Simulation summary

| Compound | Space group | Method | Result |
|---|---|---|---|
| hexagonal Sc$_2$Co$_3$Ge | P6$_3$/mmc | PBEsol | ρ$_{calc}$ 6.966 g/cc; mean nearest-neighbour distance 2.503 Å; a 4.972 Å; lattice parameter c 7.558 Å; mean interatomic distance between scandium and its 16 nearest neighbouring atoms 2.875 Å |
| orthorhombic Ca$_4$FePtO$_8$ | Cmmm | r2SCAN | ρ$_{calc}$ 5.150 g/cc; mean nearest-neighbour distance 2.013 Å; a 5.425 Å; cell length b 11.80 Å; lattice parameter c 5.430 Å; mean interatomic distance between calcium and its 9 nearest neighbouring atoms 2.599 Å |
| KRb₃Li₄Te₄ | I4mm, #107 | HSE06 | ρ$_{calc}$ 3.619 g/cc; mean nearest-neighbour distance 3.116 Å; a 6.953 Å; lattice parameter c 15.82 Å; mean interatomic distance between rubidium and its 14 nearest neighbouring atoms 3.895 Å; mean interatomic distance between potassium and its 14 nearest neighbouring atoms 3.868 Å |
| Co4PdPt5Ni2 | P1 | PBEsol | ρ$_{calc}$ 15.29 g/cc; mean nearest-neighbour distance 2.515 Å; a 5.303 Å; cell length b 5.308 Å; lattice parameter c 6.881 Å; mean interatomic distance between palladium and its 12 nearest neighbouring atoms 2.666 Å |
| monoclinic TaNb$_3$Co$_2$Si$_4$ | C2 | r2SCAN | ρ$_{calc}$ 8.200 g/cc; mean nearest-neighbour distance 2.400 Å; a 6.167 Å; cell length b 7.762 Å; lattice parameter c 6.168 Å; lattice angle β of the conventional cell 108.8 ° |
| Co2Ni2InSnSb2 | Pmm2 | r2SCAN | ρ$_{calc}$ 8.762 g/cc; mean nearest-neighbour distance 2.546 Å; a 3.888 Å; cell length b 5.152 Å; lattice parameter c 6.739 Å; mean interatomic distance between indium and its 6 nearest neighbouring atoms 2.607 Å |
| monoclinic Ga$_4$TaNb$_3$O$_{16}$ | C2 | HSE06 | ρ$_{calc}$ 6.503 g/cc; mean nearest-neighbour distance 1.916 Å; a 9.204 Å; cell length b 11.15 Å; lattice parameter c 6.727 Å; lattice angle β of the conventional cell 132.6 ° |
| trigonal SnPbGeBr$_6$ | P312 | r2SCAN+rVV10 | ρ$_{calc}$ 4.932 g/cc; mean nearest-neighbour distance 2.872 Å; a 7.321 Å; lattice parameter c 6.368 Å; mean interatomic distance between lead and its 6 nearest neighbouring atoms 3.032 Å; mean interatomic distance between tin and its 6 nearest neighbouring atoms 2.992 Å |
| SrCaIr2In8 | Pmm2 | r2SCAN | ρ$_{calc}$ 8.333 g/cc; mean nearest-neighbour distance 2.820 Å; a 4.323 Å; cell length b 8.699 Å; lattice parameter c 7.582 Å; mean interatomic distance between strontium and its 13 nearest neighbouring atoms 3.507 Å |
| tetragonal Ta$_2$NbSi$_2$ | P4/mbm | r2SCAN | ρ$_{calc}$ 10.79 g/cc; mean nearest-neighbour distance 2.534 Å; a 6.699 Å; lattice parameter c 3.506 Å; mean interatomic distance between niobium and its 4 nearest neighbouring atoms 2.636 Å; mean interatomic distance between tantalum and its 4 nearest neighbouring atoms 2.634 Å |
| orthorhombic SnPb$_2$TeO$_4$Br$_2$ | Amm2 | HSE06 | ρ$_{calc}$ 7.179 g/cc; mean nearest-neighbour distance 2.376 Å; a 5.545 Å; cell length b 5.674 Å; lattice parameter c 13.01 Å; mean interatomic distance between lead and its 4 nearest neighbouring atoms 2.553 Å |
| orthorhombic W$_2$Ru$_2$Cu$_3$Ni | Fmmm | r2SCAN | ρ$_{calc}$ 13.08 g/cc; mean nearest-neighbour distance 2.557 Å; a 7.124 Å; cell length b 7.338 Å; lattice parameter c 7.960 Å; mean interatomic distance between nickel and its 12 nearest neighbouring atoms 2.645 Å |